Computed values

PBEsol run on α-cristobalite SiO2(101) surface with 4.9 single silanol groups per nm², band of the skeletal bend at CH bonded to two C and Ir (mixed with the antisymmetric Ir-C stretch of CH bonded to two C and Ir; skeletal bend at Ir bonded to four C and O; the 4th highest in wavenumber of 4 such; one mode per cell) at the reacting site after the step O-H* + Ir(MeCp)(chd) → O-Ir(chd)* + MeCpH (chd = 1,3-cyclohexadiene), 1.6 nm² cell (remark: not checked against measurements; the product may have lower forms) finished: infrared intensity per cell for polarization perpendicular to the surface = 3.3 km/mol